Simulation summary

DD-RSH-CAM predicts that an O-site vacancy (VO) in rhombohedral alite (Ca3O5Si) (remark: further charges may be stable; The perfect crystal gains by a distortion that a defect or a carrier set off in another calculation, so it is probably unstable at 0 K, and these numbers are for the undistorted form) has a (2+/+) double donor level above the valence band of 4.74 eV, a (2+/+) double donor level below the conduction band of 2.35 eV, a (+/0) donor level above the valence band of 5.61 eV and a (+/0) donor level below the conduction band of 1.48 eV.